Simulation summary

We ran r2SCAN+rVV10 on SiHCl3 adsorbed on Si(110), with one H on each top Si atom (1.25 nm² cell) and found that its shortest distance from the molecule's Si to the surface's H is 3.22 Å.